BaPt4P6 in C2/c by r2SCAN → net magnetization 0.00 Bohr magnetons per atom
HfVS4 in P2/m by r²SCAN+rVV10 → net magnetization 0.17 Bohr magnetons per atom
CsSiTe2 in P42/nmc by r2SCAN → net magnetization 0.00 Bohr magnetons per atom
nickel indium carbide Ni6In2C in Fm-3m by r2SCAN → net magnetization 0.00 Bohr magnetons per atom
Zr4Ru7Si2Sb2 in Cmm2 by PBEsol → net magnetization 0.00 Bohr magnetons per atom
In3P3Se4S8 in C2 by HSE06+D3 → net magnetization 0.00 Bohr magnetons per atom
eta-carbide-type Ti3Cr3O by PBEsol → net magnetization 0.00 Bohr magnetons per atom
ordered Na0.5Li0.5Y7Si8 in Pmm2 by r2SCAN → net magnetization 0.00 Bohr magnetons per atom
La2O3 in P42/nmc by r2SCAN → net magnetization 0.00 Bohr magnetons per atom
AcTh3Ru4 intermetallic in Pm by r2SCAN → net magnetization 0.00 Bohr magnetons per atom
CsSc13In12Hf5Se36 in P-1 by r²SCAN+rVV10 → net magnetization 0.00 Bohr magnetons per atom
Mn4Al5Bi intermetallic in P4/nmm by r2SCAN → net magnetization 0.00 Bohr magnetons per atom
Rb4TiO4 in P-1 by r²SCANh → net magnetization 0.00 Bohr magnetons per atom
manganese(II) fluoride in Pca2_1 by r²SCAN+U → net magnetization 0.00 Bohr magnetons per atom
strontium bismuth oxide Sr4Bi6O19 in I23 by r²SCAN+rVV10 → net magnetization 0.00 Bohr magnetons per atom
MgSi2O5 in Ima2 by r2SCAN → net magnetization 0.00 Bohr magnetons per atom